Experimentally, Mn7SiO12 (I41/acd) has a formation enthalpy of -4260 kJ/mol (braunite, 298.15 K). Calculations on Mn7SiO12 (space group I41/acd) with r2SCAN+U yield a heat of formation of -2.23 eV atom⁻¹.
With r²SCAN, we obtain for orthorhombic PbTi2O6 (lead titanium oxide) (space group Pbcn, No. 60) (temperature: 300) a c-axis κ_lat at 300 K from first-principles Boltzmann transport (r²SCAN) of 4.49 W/m·K.
With r²SCAN, we obtain for trigonal As2CaO6 (space group P-31m, No. 162) a lattice thermal conductivity along the a axis at 300 K from the Boltzmann transport equation with r2SCAN of 21.72 W/m·K, a κL along b at 300 K (r2SCAN, phonon BTE) of 21.72 W/m·K, a c-axis κ_lat at 300 K from first-principles Boltzmann transport (r²SCAN) of 7.75 W/m·K, a Λ50 at 300 K (phonon BTE, r2SCAN) of 35.3 nm, an isotropic average of the lattice thermal conductivity tensor at 300 K without isotopic disorder (phonon Boltzmann equation, r2SCAN meta-GGA) of 17.22 W/m·K and a four-phonon (4ph) share of scattering among the phonons responsible for heat transport at 300 K from the Peierls–Boltzmann equation in r2SCAN of 3.5 %.
With HSE, we obtain for LiOsF6 (space group R-3) a calculated band-gap energy of 3.60 eV.
Calculations on Zr6CN2 (space group P42/mnm) with r²SCAN yield a bulk modulus B0 of 177 GPa.
With r2SCAN+DMFT at 600 K with a fixed double counting, paramagnetic, with an assumed rate for phonons, we obtain for monoclinic Fe3CoB4 (iron cobalt boride) (space group Pm, No. 6) a ρ(T = 600 K) calculated within DMFT of 134 μΩ·cm.
Calculations on La3AgSnSe7 (space group P63) with strained cells' levels (r2SCAN, without spin-orbit coupling) yield a deformation potential Ξ of the conduction band of 1.6 eV.
Calculations on orthorhombic GeS2Sc3 (space group Immm, No. 71) (wavelength: 633, thickness: 10) with PBEsol, from the optical spectrum yield a free-carrier plasma energy of 4.15 eV.